First-principles data

Calculations on the hydrogen-aluminum pair (H_i–Al_Si) in 4H-silicon carbide (4H polytype, charge 0, Cs symmetry, atom: the defect's Al, with 1 H and 3 C as neighbours) with r2SCAN yield a largest wavenumber from the one-atom partial Hessian (rest of the lattice frozen) of 522 1/cm, a single-atom vibrational frequency along the axis of intermediate stiffness with all other atoms frozen of 501 1/cm and a lowest principal Einstein frequency of the atom with the rest of the lattice held fixed of 294 1/cm.